| Crystal | System | Functional | Remark | Classical activation energy for hole capture at charge -1, from the CC diagram [eV] | Marcus barrier for hole capture in charge state -1 [eV] |
|---|---|---|---|---|---|
| m-hafnium oxide | strontium replacing hafnium, net magnetization 0 μB (q = 0), 1 μB (q = -1), metastable geometry for q = -1 | DD-r2SCAN | one charge is never the lowest (negative U); the carrier changes its orbital on the way; one vibration describes it poorly; the host also self-traps holes; from an extrapolated curve; such barriers missed their lab check, and real ones can be far lower | 0.50 | 0.18 |